Calculated properties

- Zr3SiO8 (space group Immm): SCAN CBM effective mass 1.31 mₑ